First-principles data

Task: estimate the PBEsol result for Ta3Nb3AsP5 (Cm, monoclinic) (uniaxial strain ε = -3.6% along [001]).
Answer: E(ε) − E(0) 16.26 meV per atom and uniaxial stress σ (positive in tension) -9.186 GPa

Task: estimate the rev-vdW-DF2 result for PbSnBr2I2 (Pm, monoclinic) (+1.6% biaxial strain parallel to (001)).
Answer: E(ε) − E(0) 1.584 meV per atom and average of the two in-plane principal stresses (tension taken as positive) 0.417 GPa

Task: estimate the PBEsol result for MgZnTe2 (R3m) (-0.5% uniaxial strain along [11-20]).
Answer: E(ε) − E(0) 0.123 meV per atom and uniaxial stress σ (positive in tension) -0.238 GPa

Task: estimate the PBE result for ordered Sn0.5Si0.5O2 (Cmmm, orthorhombic) (+0.75% biaxial strain parallel to (001)).
Answer: E(ε) − E(0) 1.151 meV per atom and average of the two in-plane principal stresses (tension taken as positive) 2.734 GPa

Task: estimate the PET-OMat-S (machine-learned potential) result for orthorhombic CaBr2 (uniaxial strain ε = -1% along [010]).
Answer: E(ε) − E(0) 0.162 meV per atom and uniaxial stress σ (positive in tension) -0.206 GPa

Q: What does PET-OMAD-S (machine-learned potential) give for AgCuAl (C2/m, monoclinic) (-1.5% biaxial strain parallel to (001))?
A: The E(ε) − E(0) is 2.741 meV per atom and the average of the two in-plane principal stresses (tension taken as positive) is -1.779 GPa.

Task: estimate the RPBE result for Au4In7Bi (Amm2, orthorhombic) (+2.4% biaxial strain parallel to (100)) (remark: doubtful).
Answer: E(ε) − E(0) 6.067 meV per atom

Task: estimate the PET-OMat-S (machine-learned potential) result for Ag3Cu2NiSn2 (Pmm2) (-1.5% biaxial strain in the (010) plane, other dimensions held).
Answer: E(ε) − E(0) 5.130 meV per atom and average of the two in-plane principal stresses (tension taken as positive) -3.410 GPa

Q: What does r²SCAN give for Al2In2BiAs2Sb (Pmm2) (-2% uniaxial strain along [010])?
A: The E(ε) − E(0) is 2.908 meV per atom and the uniaxial stress σ (positive in tension) is -1.502 GPa.

Task: estimate the PET-OMAD-S (machine-learned potential) result for La2Sb (I4/mmm, tetragonal) (-0.8% biaxial strain parallel to (001)).
Answer: E(ε) − E(0) 0.945 meV per atom and average of the two in-plane principal stresses (tension taken as positive) -0.595 GPa

Q: What does LDA+U give for ordered Mg0.5Zn0.5O (P4/mmm, tetragonal) (-3% biaxial strain parallel to (001))?
A: The E(ε) − E(0) is 20.66 meV per atom and the average of the two in-plane principal stresses (tension taken as positive) is -12.35 GPa.

Q: What does SevenNet-l3i5+D3(BJ) (machine-learned potential) give for cinnabar-type HgSe (P3_221, trigonal) (+1% biaxial strain parallel to (0001), zero out-of-plane strain)?
A: The E(ε) − E(0) is 1.043 meV per atom and the average of the two in-plane principal stresses (tension taken as positive) is 0.615 GPa.

Task: estimate the MACE-MPA-0 (machine-learned potential) result for ScCu2InO4 (P-3m1) (+2% biaxial strain in the (0001) plane, other dimensions held).
Answer: E(ε) − E(0) 7.928 meV per atom and average of the two in-plane principal stresses (tension taken as positive) 4.402 GPa

Q: What does SevenNet-0 (machine-learned potential) give for ordered BaHf0.5Zr0.5O3 (P4/mmm, tetragonal) (uniaxial strain ε = -0.5% along [110])?
A: The E(ε) − E(0) is 0.268 meV per atom and the uniaxial stress σ (positive in tension) is -1.139 GPa.

Q: What does MACE-MPA-0 (machine-learned potential) give for In4P3As (R-3m) (-2.4% biaxial strain in the (10-10) plane, other dimensions held)?
A: The E(ε) − E(0) is 14.58 meV per atom and the average of the two in-plane principal stresses (tension taken as positive) is -4.829 GPa.

Task: estimate the EAM (force field) result for Fe3CoPdNi (Amm2, orthorhombic) (uniaxial strain ε = +0.75% along [001]).
Answer: E(ε) − E(0) 0.101 meV per atom and uniaxial stress σ (positive in tension) 0.365 GPa